Computed values

At the r2SCAN level, an O atom (bonded to 1 In and 2 Ga; 2.94 Å from the defect) (the higher in coupling of 2 such) at interstitial H (charge -1; as H on metal; nearest metals Ga at 1.8 Å, In at 1.9 Å, Ga at 3.1 Å, Ga at 3.3 Å and Ga at 3.3 Å) in amorphous InGaZnO_x (In/Ga/Zn molar ratio 1/3/2) (remark: such values missed their lab check; a learned potential made the glass; usually not the lowest form at this charge; includes a lasting rearrangement of the glass) shows a C_Q (e²qQ/h) of ¹⁷O of 5.54 MHz and an asymmetry parameter of the nuclear quadrupole interaction of 0.42.
At the r2SCAN level, an O atom (bonded to 1 In and 3 Zn; 3.80 Å from the defect) at interstitial H (charge +1; as a hydroxyl; nearest metals Zn at 2.3 Å, Zn at 2.4 Å, Zn at 2.8 Å, Zn at 2.8 Å and Zn at 2.8 Å) in amorphous In-Zn oxide (In:Zn = 1:5) (remark: such values missed their lab check; a learned potential made the glass) shows a C_Q (e²qQ/h) of ¹⁷O of -4.50 MHz and an asymmetry parameter of the nuclear quadrupole interaction of 0.53.
At the HSE06 level, Mn on Al's site in wurtzite AlN (space group P63mc) (net spin 2 μB at charge +2 and 3 μB at charge +1) (remark: such values missed their lab check) shows a FWHM at 0 K of the luminescence from electron capture by a centre of charge +2 of 0.64 eV.
At the binary-encounter-Bethe (BEB) theory on G0W0 levels//ωB97X-D3(BJ) level, gaseous Sn(OH)2 (name: dihydroxotin) (remark: not checked against measurements) shows a total cross section for ionization by electron impact at 70 eV of 8.10 Å², a total cross section for ionization by electron impact at 100 eV of 7.94 Å², a total cross section for ionization by electron impact at 200 eV of 6.42 Å², a total cross section for ionization by electron impact at 500 eV of 3.83 Å² and a total cross section for ionization by electron impact at 1000 eV of 2.34 Å².
According to PBEsol ΔSCF on r²SCAN+rVV10 geometries, a surface Hf atom (bonded to 6 O; 0.9 Å below the adsorbate-free surface's top heavy atom) beside reacted H2O2 (split into HO2 (on Hf) and H (on O)) on bare monoclinic HfO2(001) (coverage 0.95 per nm²) (remark: its lab check passed, but had no case like this; the surface is metastable, as it has a lower form; its calibration, in a metal, may not carry over; other products may be lower; less sure for a transition metal in a compound) has a binding energy Eb of the hafnium 4f7/2 level with respect to the vacuum level of the surface without adsorbates (calibrated to one measured line) of 21.82 eV.
At the RPBE//r²SCAN+rVV10 level, the etch step *Mo + *NH2 + HF(g) → *Mo-F + NH3(g) (HF turning NH2 into NH3; once the site has reacted with 2 HF) on bare β-Mo2N(001) (1.44 nm² cell) (remark: not checked against measurements; a barrierless path may exist; a better way to the gas may need less; a higher saddle may lie on the way; its electronic state is in doubt; r2SCAN+rVV10's magnetism here may be an artefact; the surface is metastable, as it has a lower form) shows an overall energy barrier, desorption included (largest energy rise from any state to any later state) of 1.13 eV.
According to LAK on r²SCAN geometries, Cl_O-doped Zn2SnO4 (P4122) at 3.12% site fraction, 1.5×10²¹ Cl/cm³ (periodic array of neutral dopants, site beside 3 Zn and 1 Sn, at the undoped r2SCAN lattice, site symmetry 1, no SOC) (remark: not checked against measurements) has a shift of the valence band maximum on doping, referenced to the host atomic cores of -0.058 eV, a valence-band-edge spectral weight after doping of 94 %, a Cl contribution to the valence band maximum of 0.5 %, a shift of the conduction band minimum on doping, referenced to the host atomic cores of 0.001 eV, a retained spectral weight at the conduction band minimum (CBM) of 98 % and a Cl share of the CB edge of 1.4 %.
According to rev-vdW-DF2, the reaction Hf(CH3)(Cp)* → Hf(CH3)* + (Cp)* on Si-terminated HfSi(210) (axes b < c < a) (remark: this method puts whole depositions too far uphill) has a reaction energy relative to isolated adsorbed species, without coadsorbate interactions of 1.43 eV.